Computed values

Crystal; Space group; Case; Method; Density of states effective mass of holes mdh from HSE06 neglecting spin-orbit interaction [m0]
CaHfN2; R-3m; carriers: holes; HSE06 without spin-orbit coupling, at 300 K; 0.84